1. α-cristobalite SiO2(101) surface with 2.4 OSi(CH3)3 and 2.4 OH groups per nm², C atom (in a molecule with no bond to the surface; bonded to 3 H and C; one of 2 alike) of intact adsorbed iPrOH, coverage 0.61 per nm²: PBEsol ΔSCF on r2SCAN+rVV10 geometries (remark: its lab check passed, but had no case like this; one of several forms of this termination) C 1s XPS binding energy referred to the vacuum level of the surface before adsorption and calibrated to a single measured peak 289.67 eV